Computed values

In₃GaSe₂S₂ in #8, neutral V_In defect (next to 1 In, 2 S and 1 Se), 24 atoms per supercell, pure elements as reference; LDA (remark: doubtful: it includes the strain energy of another functional's geometry); defect formation energy: 3.50 eV
ZrPt₆Al in #123, neutral Pt_Zr defect, 32-atom simulation cell; r²SCAN; average outward breathing displacement of the defect's nearest neighbours: 0.004 Å; largest displacement of a host atom: 0.005 Å
2H-YCuO₂ in #194, Na_Cu defect, 1-in-8 replacement; DD-RSH-CAM; calculated maximum gap around the Fermi energy: 4.791 eV; calculated HOMO-LUMO energy gap ΔE_HL: 4.791 eV; vs expt.: undoped YCuO2 (phase not stated): optical gap 3.5 eV
YRuCo₂Ga₄ in #166, (101̄0) surface plane, 4.7 Å thick film; HSE12s; calculated energy band gap: 0.00 eV
Y₂Pt₂In₃ in #12, (001) surface plane, 20.3 Å thick film; HSE06 (remark: doubtful: it includes the strain energy of another functional's geometry); E_surf: 1.11 J/m²
YLuO₃ in #8; DD-r2SCANH; calculated maximum gap around the Fermi energy: 6.756 eV; calculated HOMO-LUMO energy gap ΔE_HL: 6.756 eV
Sc₄O in #15, vanadium-for-scandium substitution (14-fold site), 1-in-24 replacement; GGA-PBEsol; near-Fermi-level density of states (DOS, window half-width ≈ 0.4 eV): 1.263 states/eV per atom; spin polarization ratio near the Fermi energy: -4.09 %; net spin magnetisation per cell: 3.743 μ_B; maximum spin magnetic moment on a single atom: 0.136 μ_B
Ti₃TaC₂N₂ in #166, neutral V_Ta defect, 32-atom simulation cell; GGA-PBEsol; near-Fermi-level density of states (DOS, window half-width ≈ 0.4 eV): 0.313 states/eV per atom
BaZrN₂, (100) film, roughly 10 Å in thickness, outermost Ba sites occupied by Pb; GGA-PBEsol; mean NN distance: 2.167 Å; separation of the outermost nuclei along the surface normal: 8.039 Å; substituent–host nearest-neighbor distance in the film: 2.222 Å
LaO (lanthanum monoxide) in #217; r2SCAN+D3(BJ)-ATM; atomic volume: 25.9 Å3/atom
LaAuGa₂ in #63; r²SCAN; bulk modulus: 86 GPa
HfNiSi₂ in #129, Fe_Ni defect, 1-in-8 replacement; r2SCAN+rVV10; near-Fermi-level density of states (DOS, window half-width ≈ 0.4 eV): 0.532 states/eV per atom
KZn₄P₃ in #166, Ga_Zn defect (4-fold site), 1-in-16 replacement; PET-OMat-S (machine-learned potential); substitution energy: 0.45 eV
ScPdGa₅ in #123, neutral V_Pd defect, 28-atom simulation cell; r²SCAN; average outward breathing displacement of the defect's nearest neighbours: -0.193 Å; largest displacement of a host atom: 0.193 Å
NaY₃SiS₇ in #173; GGA-PBEsol; calculated maximum gap around the Fermi energy: 1.971 eV; calculated HOMO-LUMO energy gap ΔE_HL: 1.971 eV
WSnS2Se2 in P-6m2, In substituting for Sn, 1 in 4; MACE-MPA-0 (machine-learned potential) (remark: doubtful: it includes the strain energy of another functional's geometry); substitution energy: 0.11 eV
KCuTe in #194, (112̄0) surface plane, 6.6 Å thick film; HSE12s; calculated minimum vertical band gap: 2.617 eV
CuTiGe in #139, (001) surface plane, 13.0 Å thick film; HSE12; calculated energy band gap: 0.00 eV
zinc-blende SiGe, Na_Si defect, 1-in-27 replacement; vdW-DF-cx; maximum spin magnetic moment on a single atom: 0.218 μ_B
Ca2CdAsSb in Cmc21, Al substituting for Cd, 1 in 6; LDA (remark: doubtful: it includes the strain energy of another functional's geometry); substitution energy: 0.33 eV
Al₂NP in #26, (110) surface plane, 15.1 Å thick film; LDA (remark: doubtful: it includes the strain energy of another functional's geometry); E_surf: 1.00 J/m²
Au₂Ag₇Ga₂ in #12, (010) surface plane, 4.0 Å thick film; HSE06; calculated energy band gap: 0.00 eV
Pb₃CdSSe₃ in #1, neutral Hᵢ defect, 32 atoms per supercell, pure elements as reference; r²SCAN; defect formation energy: 1.43 eV
Ca₂Ir₂GaGe in #99; GGA-PBEsol; atomic volume: 20.2 Å3/atom